Calculated properties

When SrCuMnGe2 [I-4m2] (+3% axial strain in the [001] direction) is calculated with LDA, the energy relative to the unstrained cell is 3.474 meV/atom and the uniaxial stress, positive in tension is 1.893 GPa.

When MoPt [Pmma] (+1% [100] uniaxial strain, lateral dimensions fixed) is calculated with MEAM (force field), the energy relative to the unstrained cell is 2.001 meV/atom and the uniaxial stress, positive in tension is 4.251 GPa.

We ran PBEsol on CuAg3V4O12 [Immm] (+3% biaxial strain in the (001) plane, other dimensions held) and found that its energy relative to the unstrained cell is 28.02 meV/atom and its mean in-plane stress, positive in tension is 14.52 GPa.

We ran PET-OMat-S (machine-learned potential) on Nb2TaSiGe5 [C2] ((001) in-plane biaxial strain of -2.4%) and found that its energy relative to the unstrained cell is 16.69 meV/atom and its mean in-plane stress, positive in tension is -7.223 GPa.

We ran MACE-MPA-0 (machine-learned potential) on Ti2AlN MAX phase ((11-20) in-plane biaxial strain of -0.75%) and found that its energy relative to the unstrained cell is 1.763 meV/atom and its mean in-plane stress, positive in tension is -2.888 GPa.

We ran Stillinger-Weber (force field) on ordered Cd0.5Zn0.5S [P-4m2] ((110) in-plane biaxial strain of +1.6%, no out-of-plane cell relaxation) and found that its energy relative to the unstrained cell is 5.254 meV/atom and its mean in-plane stress, positive in tension is 2.280 GPa.

We ran EAM (force field) on CoAg4Cu3 [P3m1] (+1.5% biaxial strain in the (10-10) plane, other dimensions held) and found that its energy relative to the unstrained cell is 5.207 meV/atom and its mean in-plane stress, positive in tension is 3.641 GPa.

We ran rigid-ion Morse (force field) on Mg2ZrTiO6 [R3] ((11-20) in-plane biaxial strain of -2.4%) and found that its energy relative to the unstrained cell is 14.42 meV/atom and its mean in-plane stress, positive in tension is -8.991 GPa.

When ScAg3As2O8 [C2/m] ((100) in-plane biaxial strain of +1.6%) is calculated with MACE-MPA-0 (machine-learned potential), the energy relative to the unstrained cell is 2.312 meV/atom and the mean in-plane stress, positive in tension is 1.606 GPa.

When Li2Ba2SbBi [P-6m2] (+3% shear strain between [0001] and [11-20]) is calculated with PET-MAD-S 1.6 (machine-learned potential), the energy relative to the unstrained cell is 2.169 meV/atom and the shear stress is 0.716 GPa.

When Ba2Si3O8 (dibarium trisilicate) [P21] ((001) in-plane biaxial strain of +0.75%) is calculated with PET-OMAD-S (machine-learned potential), the energy relative to the unstrained cell is 0.525 meV/atom and the mean in-plane stress, positive in tension is 0.710 GPa.

When NbP2 (niobium diphosphide) [C2/m] ((010) in-plane biaxial strain of -1%) is calculated with r2SCAN, the energy relative to the unstrained cell is 4.125 meV/atom and the mean in-plane stress, positive in tension is -4.164 GPa.

When vacancy-ordered double perovskite Cs2TeBr6 [Fm-3m] (+1.5% uniaxial strain along [001], other dimensions held) is calculated with PET-MAD-S 1.6 (machine-learned potential), the energy relative to the unstrained cell is 0.407 meV/atom and the uniaxial stress, positive in tension is 0.247 GPa.

We ran MACE-MPA-0 (machine-learned potential) on Sn2Ge3SSe4 [R3m] ((10-10) in-plane biaxial strain of +2.4%, no out-of-plane cell relaxation) and found that its energy relative to the unstrained cell is 5.819 meV/atom and its mean in-plane stress, positive in tension is 1.500 GPa.

When CdZrSi2O7 [C2] (-4.5% axial strain in the [100] direction) is calculated with r2SCAN, the energy relative to the unstrained cell is 16.08 meV/atom and the uniaxial stress, positive in tension is -9.020 GPa.

When ZrTi2SnS8 [C2/m] (under +1.5% shear between [010] and [001]) is calculated with PET-MAD-S 1.6 (machine-learned potential), the energy relative to the unstrained cell is 0.264 meV/atom and the shear stress is 0.278 GPa.

We ran PET-MAD-S 1.6 (machine-learned potential) on Ta4AuC2As [P-6m2] ((0001) in-plane biaxial strain of -0.8%) and found that its energy relative to the unstrained cell is 1.223 meV/atom and its mean in-plane stress, positive in tension is -1.672 GPa.

We ran WC on Pb3CdSSe3 [P4mm] (+1% biaxial strain in the (001) plane, other dimensions held) and found that its energy relative to the unstrained cell is 2.520 meV/atom and its mean in-plane stress, positive in tension is 1.446 GPa.

When CuAu-ordered copper indium sulfide ((001) in-plane biaxial strain of +1.6%) is calculated with PBEsol, the energy relative to the unstrained cell is 2.276 meV/atom and the mean in-plane stress, positive in tension is 1.189 GPa.

We ran rVV10 on C16H10HgN4S4 [C2] ((001) in-plane biaxial strain of -2.4%) and found that its energy relative to the unstrained cell is 1.146 meV/atom and its mean in-plane stress, positive in tension is -0.753 GPa.

We ran PET-MAD-S 1.6+D3(BJ) (machine-learned potential) on ZrSnPtS6 [P3m1] (+1% biaxial strain in the (0001) plane, other dimensions held) and found that its energy relative to the unstrained cell is 2.521 meV/atom and its mean in-plane stress, positive in tension is 1.874 GPa.

We ran r2SCAN on Cs2CaZn2S4 [C2/m] (+1% axial strain in the [010] direction) and found that its energy relative to the unstrained cell is 0.493 meV/atom and its uniaxial stress, positive in tension is 0.588 GPa.

When Sn7S6Se [R-3] ((11-20) in-plane biaxial strain of +2.25%) is calculated with PBEsol, the energy relative to the unstrained cell is 7.008 meV/atom and the mean in-plane stress, positive in tension is 2.068 GPa.

We ran SevenNet-0 (machine-learned potential) on Ag4Cd2SiGeS8 [Pm] ((001) in-plane biaxial strain of +1%) and found that its energy relative to the unstrained cell is 0.804 meV/atom and its mean in-plane stress, positive in tension is 0.562 GPa.